First-principles data

When the neutral C vacancy in alpha-titanium aluminium carbide 312 (C-rich growth conditions) is calculated with r2SCAN meta-GGA, the formation energy E_f is 2.77 eV. We ran r2SCAN meta-GGA on the neutral In vacancy in La-Ni-In compound LaNiIn4 in Cmcm (Wyckoff 4a, (x, y, z) = (0, 0, 0), In-rich chemical potentials) and found that its formation energy E_f is 1.05 eV. When a neutral monovacancy in alpha-rhombohedral elemental boron (Wyckoff site 18h, x = 0.14, y = 0.86, z = 0.14, boron-rich growth) is calculated with r2SCAN meta-GGA, the formation energy E_f is 3.25 eV. When a neutral Ba vacancy in BaNi2P4 in I4/mmm (Ba-rich) is calculated with r2SCAN meta-GGA, the formation energy E_f is 4.11 eV.